With r²SCAN+U, we obtain for CuMg4O5 in C2 a theoretical band-gap energy of 1.7 eV. Calculations on orthorhombic RbAgCuVS<sub>4</sub> in Ama2 with HSE yield a theoretical band-gap energy of 2.1 eV. Calculations on cubic Cd<sub>2</sub>Au<sub>2</sub>O<sub>7</sub> in Fd-3m with r²SCAN yield a theoretical band-gap energy of 0.5 eV. Calculations on cubic ScHfZn<sub>4</sub> in F-43m with r²SCAN yield a theoretical band-gap energy of 0.0 eV.